Relaxed structures from a DFT study of P on As's site at the As core of the Lomer edge dislocation in GaAs (F-43m)

They can include metastable forms and reference structures, such as a clean host or a free molecule. Learned potentials proposed many of the starting structures, and made any amorphous part.

The defect in the dipole's cell (As279Ga280P), relaxed in r2SCAN:
560
Lattice="19.9079 -20.1493 -2.0116 19.9108 20.1493 1.9971 0 0 16.0337" pbc="T T T"
Ga 20.37 -6.519 -0.064
Ga 19.949 -18.002 -0.007
As 22.042 -16.564 -0.008
As 18.073 -16.51 -0.007
Ga 24.424 -12.274 -0.015
Ga 20.438 -12.244 -0.006
Ga 16.553 -12.13 -0.011
Ga 12.632 -11.976 -0.005
As 26.507 -10.882 -0.01
As 22.443 -10.799 -0.02
As 10.616 -10.673 -0.004
As 14.64 -10.676 -0.006
As 18.54 -10.738 -0.019
Ga 8.633 -6.675 -0.003
Ga 12.599 -6.674 -0.006
Ga 16.499 -6.564 -0.008
Ga 24.375 -6.469 -0.013
Ga 28.466 -6.379 -0.011
Ga 32.581 -6.379 -0.012
As 10.616 -5.362 -0.005
As 6.728 -5.223 -0.003
As 14.505 -5.225 -0.006
As 18.367 -5.052 -0.018
As 22.307 -5.045 -0.02
As 26.354 -4.977 -0.011
As 34.693 -4.976 -0.012
As 30.523 -4.855 -0.012
Ga 9.399 -1.237 -0.004
Ga 11.833 -1.239 -0.004
Ga 5.553 -0.822 -0.002
Ga 15.679 -0.825 -0.007
Ga 1.54 -0.742 -0.001
Ga 19.691 -0.746 -0.01
Ga 23.726 -0.702 -0.01
Ga 37.323 -0.697 -0.013
Ga 27.818 -0.621 -0.01
Ga 33.232 -0.62 -0.012
As 19.553 -19.403 1.997
Ga 18.291 -15.093 1.996
Ga 22.256 -15.139 1.995
As 20.327 -13.67 1.995
As 24.342 -13.73 1.991
As 16.481 -13.51 1.994
Ga 18.532 -9.361 1.995
Ga 22.451 -9.368 1.993
Ga 26.498 -9.393 1.994
Ga 30.524 -9.402 1.993
Ga 10.615 -9.331 2
Ga 14.627 -9.331 1.998
As 8.606 -8.016 2.001
As 12.624 -8.016 1.999
As 16.579 -7.933 1.997
As 20.471 -7.9 1.979
As 24.462 -7.93 1.992
As 28.51 -7.876 1.993
Ga 10.616 -4.029 2
Ga 6.845 -3.862 2.001
Ga 14.387 -3.865 1.999
Ga 18.167 -3.636 1.989
Ga 22.123 -3.609 1.987
Ga 26.218 -3.522 1.993
Ga 34.829 -3.52 1.992
Ga 30.524 -3.361 1.993
As 8.792 -2.511 2
As 12.441 -2.514 2
As 5.12 -2.214 2.003
As 16.116 -2.221 1.994
As 20.049 -2.152 1.994
As 24.052 -2.127 1.991
As 36.991 -2.117 1.991
As 28.221 -2.025 1.993
As 32.826 -2.023 1.992
Ga 8.181 1.911 2.002
Ga 13.05 1.908 1.998
Ga 4.052 2.099 2.004
Ga 17.179 2.096 1.996
Ga 21.191 2.143 1.995
Ga 25.128 2.203 1.995
Ga 35.924 2.208 1.99
Ga 28.794 2.68 1.993
Ga 32.261 2.684 1.992
As 10.615 3.106 2
As 6.238 3.469 2.002
As 14.992 3.466 1.998
As 19.097 3.582 1.997
As 23.068 3.634 1.996
As 26.77 3.929 1.994
As 34.284 3.936 1.992
As 30.526 4.278 1.993
Ga 8.597 7.719 2.001
Ga 12.632 7.717 1.999
Ga 16.71 7.864 1.998
Ga 20.703 7.898 1.997
Ga 24.597 8.006 1.995
Ga 28.511 8.171 1.994
As 10.614 9.243 2
As 14.629 9.265 1.999
As 18.688 9.335 1.998
As 22.61 9.394 1.995
As 26.503 9.47 1.995
Ga 24.645 13.586 1.995
Ga 16.764 13.68 1.999
Ga 20.774 13.673 1.997
As 18.823 15.122 1.998
As 22.786 15.112 1.996
Ga 19.949 -18.001 4.001
As 22.042 -16.563 4
As 18.073 -16.509 4.001
Ga 24.43 -12.282 3.999
Ga 20.439 -12.248 4
Ga 16.546 -12.139 4.002
Ga 12.631 -11.977 4.003
As 26.51 -10.884 3.998
As 18.532 -10.751 4.001
As 22.452 -10.811 3.999
As 10.614 -10.673 4.004
As 14.638 -10.677 4.002
Ga 8.632 -6.674 4.005
Ga 12.597 -6.674 4.003
Ga 16.497 -6.565 4.001
Ga 20.367 -6.478 3.991
Ga 24.377 -6.471 3.997
Ga 28.467 -6.379 3.997
Ga 32.582 -6.379 3.997
As 10.614 -5.361 4.004
As 6.727 -5.223 4.005
As 14.503 -5.225 4.003
As 18.355 -5.04 3.999
As 22.318 -5.031 3.998
As 26.355 -4.976 3.997
As 34.693 -4.975 3.996
As 30.524 -4.855 3.997
Ga 9.399 -1.237 4.004
Ga 11.834 -1.239 4.004
Ga 5.552 -0.822 4.007
Ga 15.681 -0.827 3.999
Ga 1.54 -0.742 4.008
Ga 19.691 -0.747 3.999
Ga 23.725 -0.706 3.996
Ga 37.323 -0.697 3.995
Ga 27.818 -0.622 3.998
Ga 33.232 -0.62 3.996
As 7.749 0.53 4.006
As 13.483 0.527 4.002
As 3.676 0.695 4.008
As 17.555 0.692 4
As 21.585 0.741 3.999
As 25.62 0.812 3.998
As 35.429 0.819 3.994
As 29.285 1.341 3.997
As 31.773 1.347 3.997
Ga 10.615 4.633 4.004
Ga 6.399 4.914 4.005
Ga 14.83 4.908 4.002
Ga 18.884 5.006 4.001
Ga 22.851 5.051 4
Ga 26.68 5.303 3.999
Ga 34.377 5.312 3.994
Ga 30.527 5.579 3.997
As 8.579 6.214 4.005
As 12.65 6.213 4.004
As 16.794 6.41 4.002
As 20.813 6.475 4.001
As 24.665 6.628 3.999
As 28.516 6.835 3.998
As 32.536 6.839 3.996
Ga 14.641 10.755 4.003
Ga 18.688 10.781 4.002
Ga 22.612 10.789 4
Ga 26.515 10.816 3.999
As 16.678 12.219 4.003
As 20.671 12.249 4.001
As 24.564 12.217 3.999
As 12.629 12.273 4.004
Ga 22.982 16.524 4.001
Ga 19.012 16.554 4.002
As 21.093 18.001 4.001
As 19.553 -19.402 6.006
Ga 18.291 -15.094 6.005
Ga 22.256 -15.14 6.004
As 20.328 -13.671 6.004
As 24.345 -13.735 6.004
As 16.477 -13.516 6.007
Ga 18.53 -9.359 6.005
Ga 22.453 -9.365 6.003
Ga 26.499 -9.394 6.002
Ga 10.614 -9.331 6.008
Ga 14.626 -9.332 6.006
As 8.605 -8.016 6.009
As 12.623 -8.016 6.007
As 16.577 -7.933 6.006
As 20.47 -7.898 6.005
As 24.463 -7.93 6.002
As 28.511 -7.876 6.002
Ga 10.614 -4.028 6.008
Ga 6.845 -3.862 6.009
Ga 14.386 -3.864 6.007
Ga 18.161 -3.628 6.004
Ga 22.128 -3.6 6.003
Ga 26.22 -3.522 6.002
Ga 34.83 -3.519 6.001
Ga 30.524 -3.361 6.001
As 8.791 -2.51 6.008
As 12.44 -2.513 6.009
As 5.12 -2.213 6.011
As 16.111 -2.217 6.005
As 20.048 -2.151 6.004
As 24.057 -2.122 6.003
As 36.991 -2.116 5.999
As 28.222 -2.024 6.002
As 32.827 -2.022 6.001
Ga 8.181 1.912 6.01
Ga 13.051 1.908 6.006
Ga 4.052 2.099 6.012
Ga 17.179 2.095 6.005
Ga 21.191 2.142 6.004
Ga 25.127 2.2 6.004
Ga 35.923 2.208 5.999
Ga 28.795 2.679 6.002
Ga 32.262 2.686 6
As 10.615 3.106 6.008
As 6.237 3.47 6.009
As 14.993 3.466 6.007
As 19.097 3.581 6.005
As 23.067 3.634 6.004
As 26.77 3.927 6.002
As 34.285 3.938 5.999
As 30.525 4.278 6.001
Ga 8.599 7.719 6.009
Ga 12.633 7.717 6.008
Ga 16.71 7.864 6.006
Ga 20.703 7.898 6.005
Ga 24.597 8.006 6.003
Ga 28.511 8.17 6.002
As 10.616 9.243 6.009
As 14.63 9.264 6.007
As 18.688 9.335 6.006
As 22.61 9.394 6.004
As 26.503 9.47 6.003
Ga 24.644 13.586 6.003
Ga 16.765 13.68 6.007
Ga 20.774 13.673 6.006
As 18.823 15.122 6.006
As 22.786 15.112 6.005
Ga 19.949 -18.001 8.01
As 22.042 -16.563 8.009
As 18.073 -16.509 8.01
Ga 24.43 -12.282 8.008
Ga 20.439 -12.248 8.009
Ga 16.545 -12.139 8.012
Ga 12.631 -11.977 8.012
As 26.51 -10.883 8.007
As 18.532 -10.752 8.01
As 22.452 -10.811 8.007
As 10.614 -10.673 8.013
As 14.638 -10.677 8.011
Ga 8.632 -6.674 8.014
Ga 12.597 -6.674 8.011
Ga 16.497 -6.565 8.011
Ga 20.367 -6.476 8.017
Ga 24.378 -6.471 8.008
Ga 28.468 -6.379 8.006
Ga 32.582 -6.379 8.005
As 10.614 -5.361 8.013
As 6.727 -5.223 8.014
As 14.503 -5.225 8.012
As 18.355 -5.04 8.01
As 22.318 -5.03 8.009
As 26.356 -4.976 8.007
As 34.693 -4.975 8.005
As 30.524 -4.855 8.005
Ga 9.398 -1.236 8.013
Ga 11.833 -1.238 8.013
Ga 5.552 -0.821 8.015
Ga 15.68 -0.827 8.012
Ga 1.539 -0.741 8.017
Ga 19.691 -0.746 8.009
Ga 23.725 -0.705 8.01
Ga 37.323 -0.696 8.004
Ga 27.818 -0.622 8.007
Ga 33.231 -0.62 8.005
As 7.748 0.531 8.015
As 13.483 0.527 8.011
As 3.676 0.696 8.017
As 17.555 0.692 8.009
As 21.585 0.741 8.009
As 25.62 0.812 8.009
As 35.429 0.82 8.003
As 29.287 1.341 8.006
As 31.775 1.349 8.005
Ga 10.616 4.632 8.013
Ga 6.401 4.912 8.015
Ga 14.831 4.908 8.011
Ga 18.884 5.006 8.009
Ga 22.85 5.051 8.008
Ga 26.68 5.302 8.006
Ga 34.374 5.309 8.005
Ga 30.526 5.578 8.005
As 8.58 6.214 8.013
As 12.651 6.212 8.012
As 16.795 6.41 8.011
As 20.813 6.474 8.009
As 24.665 6.628 8.007
As 28.515 6.835 8.006
As 32.536 6.838 8.005
Ga 10.616 10.747 8.013
Ga 14.642 10.755 8.012
Ga 18.688 10.781 8.01
Ga 22.612 10.789 8.008
Ga 26.515 10.816 8.007
As 16.678 12.219 8.011
As 20.671 12.249 8.009
As 24.563 12.217 8.007
As 12.63 12.273 8.012
Ga 22.982 16.525 8.009
Ga 19.012 16.554 8.011
As 21.093 18.002 8.009
As 19.553 -19.403 10.014
Ga 18.291 -15.093 10.015
Ga 22.256 -15.139 10.014
As 20.328 -13.67 10.014
As 24.341 -13.729 10.017
As 16.481 -13.509 10.021
Ga 18.532 -9.36 10.014
Ga 22.452 -9.367 10.012
Ga 26.498 -9.393 10.011
Ga 30.524 -9.402 10.01
Ga 10.615 -9.331 10.017
Ga 14.627 -9.33 10.014
As 8.606 -8.016 10.018
As 12.623 -8.016 10.016
As 16.579 -7.932 10.016
As 20.471 -7.9 10.029
As 24.462 -7.929 10.013
As 28.51 -7.876 10.01
Ga 10.615 -4.029 10.017
Ga 6.845 -3.862 10.018
Ga 14.387 -3.864 10.016
Ga 18.166 -3.635 10.019
Ga 22.123 -3.607 10.018
Ga 26.219 -3.521 10.011
Ga 34.829 -3.519 10.009
Ga 30.524 -3.361 10.01
As 8.791 -2.51 10.017
As 12.44 -2.513 10.017
As 5.12 -2.213 10.02
As 16.115 -2.22 10.017
As 20.048 -2.152 10.015
As 24.053 -2.126 10.016
As 36.991 -2.117 10.007
As 28.221 -2.024 10.011
As 32.826 -2.023 10.009
Ga 8.18 1.912 10.02
Ga 13.05 1.909 10.015
Ga 4.052 2.099 10.021
Ga 17.179 2.096 10.014
Ga 21.191 2.143 10.013
Ga 25.129 2.203 10.012
Ga 35.923 2.208 10.008
Ga 28.795 2.68 10.01
Ga 32.263 2.686 10.011
As 10.615 3.107 10.017
As 6.237 3.471 10.02
As 14.992 3.466 10.015
As 19.097 3.582 10.014
As 23.068 3.635 10.013
As 26.771 3.929 10.011
As 34.285 3.938 10.011
As 30.526 4.279 10.01
Ga 8.599 7.719 10.018
Ga 12.633 7.717 10.016
Ga 16.71 7.864 10.015
Ga 20.703 7.898 10.013
Ga 24.597 8.006 10.011
Ga 28.511 8.17 10.011
As 10.616 9.242 10.017
As 14.63 9.264 10.016
As 18.688 9.335 10.015
As 22.61 9.394 10.012
As 26.503 9.47 10.011
Ga 24.644 13.586 10.012
Ga 16.765 13.68 10.016
Ga 20.774 13.673 10.014
As 18.823 15.122 10.014
As 22.786 15.112 10.013
Ga 19.949 -18.002 12.018
As 22.042 -16.564 12.017
As 18.073 -16.51 12.018
Ga 24.425 -12.273 12.024
Ga 20.439 -12.247 12.017
Ga 16.551 -12.129 12.028
Ga 12.632 -11.976 12.021
As 26.508 -10.882 12.015
As 22.443 -10.798 12.025
As 10.616 -10.673 12.021
As 14.639 -10.675 12.02
As 18.541 -10.739 12.027
Ga 8.634 -6.674 12.022
Ga 12.599 -6.674 12.02
Ga 16.499 -6.563 12.021
Ga 24.376 -6.468 12.018
Ga 28.466 -6.379 12.015
Ga 32.581 -6.379 12.013
As 10.616 -5.361 12.021
As 6.728 -5.223 12.022
As 14.504 -5.224 12.02
As 18.367 -5.052 12.025
As 22.309 -5.042 12.024
As 26.355 -4.976 12.015
As 34.692 -4.975 12.013
As 30.523 -4.855 12.014
Ga 9.399 -1.236 12.021
Ga 11.833 -1.239 12.021
Ga 5.552 -0.822 12.024
Ga 15.679 -0.825 12.018
Ga 1.54 -0.742 12.025
Ga 19.691 -0.745 12.018
Ga 23.726 -0.702 12.016
Ga 37.323 -0.697 12.012
Ga 27.818 -0.621 12.015
Ga 33.232 -0.62 12.013
As 7.749 0.53 12.023
As 13.482 0.528 12.019
As 3.676 0.695 12.025
As 17.554 0.693 12.018
As 21.585 0.742 12.017
As 25.621 0.814 12.016
As 35.429 0.819 12.011
As 29.285 1.342 12.014
As 31.773 1.347 12.014
Ga 10.615 4.633 12.021
Ga 6.398 4.915 12.025
Ga 14.83 4.909 12.02
Ga 18.884 5.006 12.018
Ga 22.851 5.051 12.017
Ga 26.681 5.303 12.015
Ga 34.377 5.313 12.016
Ga 30.527 5.579 12.014
As 8.579 6.215 12.022
As 12.65 6.213 12.021
As 16.794 6.411 12.019
As 20.813 6.475 12.018
As 24.666 6.628 12.016
As 28.516 6.836 12.015
As 32.537 6.839 12.014
Ga 14.641 10.755 12.02
Ga 18.688 10.781 12.019
Ga 22.612 10.789 12.016
Ga 26.515 10.816 12.016
As 16.678 12.219 12.02
As 20.671 12.249 12.018
As 24.564 12.216 12.016
As 12.629 12.273 12.021
Ga 22.982 16.525 12.018
Ga 19.012 16.554 12.019
As 21.093 18.002 12.018
Ga 20.372 -6.516 12.07
As 19.553 -19.403 14.022
Ga 18.292 -15.093 14.022
Ga 22.255 -15.14 14.021
As 20.328 -13.669 14.022
As 24.343 -13.735 14.021
As 16.479 -13.515 14.025
Ga 26.485 -9.394 14.019
Ga 30.519 -9.402 14.018
Ga 10.62 -9.33 14.025
Ga 14.638 -9.331 14.024
Ga 18.58 -9.32 14.019
Ga 22.398 -9.328 14.02
As 8.609 -8.017 14.026
As 12.632 -8.016 14.024
As 16.594 -7.933 14.023
P 20.466 -7.903 14.021
As 24.442 -7.93 14.019
As 28.501 -7.876 14.019
Ga 10.615 -4.029 14.025
Ga 6.845 -3.862 14.026
Ga 14.387 -3.864 14.024
Ga 18.16 -3.632 14.02
Ga 22.13 -3.6 14.02
Ga 26.22 -3.521 14.019
Ga 34.829 -3.519 14.017
Ga 30.524 -3.361 14.018
As 8.791 -2.511 14.025
As 12.44 -2.513 14.025
As 5.12 -2.214 14.028
As 16.113 -2.217 14.022
As 20.048 -2.152 14.021
As 24.057 -2.121 14.02
As 36.991 -2.117 14.016
As 28.222 -2.024 14.019
As 32.827 -2.023 14.017
Ga 8.181 1.911 14.027
Ga 13.05 1.909 14.024
Ga 4.052 2.099 14.029
Ga 17.179 2.096 14.022
Ga 21.191 2.144 14.021
Ga 25.128 2.203 14.021
Ga 35.923 2.208 14.016
Ga 28.794 2.68 14.018
Ga 32.262 2.685 14.018
As 10.615 3.106 14.025
As 6.237 3.469 14.028
As 14.992 3.466 14.024
As 19.097 3.583 14.022
As 23.068 3.635 14.021
As 26.77 3.93 14.019
As 34.284 3.936 14.018
As 30.526 4.278 14.018
Ga 8.598 7.719 14.027
Ga 12.632 7.718 14.025
Ga 16.71 7.865 14.023
Ga 20.703 7.899 14.022
Ga 24.597 8.006 14.02
Ga 28.512 8.171 14.019
As 10.614 9.243 14.026
As 14.629 9.265 14.024
As 18.688 9.336 14.023
As 22.61 9.395 14.021
As 26.504 9.47 14.02
Ga 24.645 13.586 14.02
Ga 16.764 13.68 14.024
Ga 20.774 13.673 14.022
As 18.823 15.122 14.023
As 22.786 15.112 14.021
As 7.749 0.53 16.031
As 13.482 0.528 16.028
As 3.676 0.695 16.033
As 17.554 0.693 16.025
As 21.585 0.742 16.024
As 25.621 0.814 16.025
As 35.429 0.819 16.02
As 29.285 1.342 16.023
As 31.772 1.347 16.022
Ga 10.615 4.632 16.03
Ga 6.4 4.912 16.032
Ga 14.83 4.909 16.028
Ga 18.884 5.006 16.026
Ga 22.85 5.051 16.025
Ga 26.68 5.303 16.024
Ga 34.375 5.31 16.022
Ga 30.527 5.578 16.022
As 8.58 6.214 16.03
As 12.65 6.213 16.029
As 16.794 6.411 16.027
As 20.813 6.475 16.026
As 24.665 6.628 16.024
As 28.516 6.836 16.023
As 32.536 6.838 16.022
Ga 14.64 10.755 16.028
Ga 18.687 10.781 16.027
Ga 22.612 10.789 16.025
Ga 26.517 10.816 16.024
As 16.676 12.219 16.028
As 20.671 12.249 16.026
As 24.565 12.216 16.024
As 12.626 12.273 16.029
Ga 22.982 16.524 16.026
Ga 19.011 16.554 16.027
As 21.093 18.001 16.026
